{"compound": "orthorhombic Pt3Au2Ag", "space_group": "Amm2", "method": "GGA-PBEsol", "minimum optical phonon frequency ω_min at the Γ point (imaginary modes negative) [cm^-1]": 41.90}
{"compound": "MnFeSe2", "space_group": "P-3m1", "method": "GGA-PBE", "minimum optical phonon frequency ω_min at the Γ point (imaginary modes negative) [cm^-1]": 117.6}
{"compound": "monoclinic In4Ga2Se5S", "space_group": "Cm", "method": "PET-MAD-S 1.6+D3(BJ) (machine-learned potential)", "minimum optical phonon frequency ω_min at the Γ point (imaginary modes negative) [cm^-1]": 42.67}
{"compound": "tetragonal CaCoNiAs2", "space_group": "I-4m2", "method": "PET-OMat-S (machine-learned potential)", "minimum optical phonon frequency ω_min at the Γ point (imaginary modes negative) [cm^-1]": 84.67}
{"compound": "orthorhombic ordered W0.25Mo0.75C", "space_group": "Imm2", "method": "MACE-MPA-0 (machine-learned potential)", "minimum optical phonon frequency ω_min at the Γ point (imaginary modes negative) [cm^-1]": 144.9}
{"compound": "monoclinic HfSnS2Se2", "space_group": "Pm", "method": "PET-OMat-S+D3(BJ) (machine-learned potential)", "minimum optical phonon frequency ω_min at the Γ point (imaginary modes negative) [cm^-1]": 46.63}
{"compound": "orthorhombic ordered Hf0.5Ti0.5Si2", "space_group": "Amm2", "method": "PET-MAD-S 1.6 (machine-learned potential)", "minimum optical phonon frequency ω_min at the Γ point (imaginary modes negative) [cm^-1]": 149.5}
{"compound": "FeCoNi", "space_group": "I4mm", "method": "EAM (force field)", "minimum optical phonon frequency ω_min at the Γ point (imaginary modes negative) [cm^-1]": 180.0}
{"compound": "monoclinic ordered W0.5Mo0.5STe", "space_group": "Cm", "method": "PET-OMAD-S+D3(BJ) (machine-learned potential)", "minimum optical phonon frequency ω_min at the Γ point (imaginary modes negative) [cm^-1]": 114.7}
{"compound": "Sn2GeSTe2", "space_group": "P3m1", "method": "MACE-MPA-0 (machine-learned potential)", "minimum optical phonon frequency ω_min at the Γ point (imaginary modes negative) [cm^-1]": 47.54}
{"compound": "In2TeS", "space_group": "Pmn21", "method": "GGA-PBE", "minimum optical phonon frequency ω_min at the Γ point (imaginary modes negative) [cm^-1]": 32.27}
{"compound": "monoclinic ordered BiSbSe1.5Te1.5", "space_group": "Cm", "method": "PET-MAD-S 1.6 (machine-learned potential)", "minimum optical phonon frequency ω_min at the Γ point (imaginary modes negative) [cm^-1]": 36.44}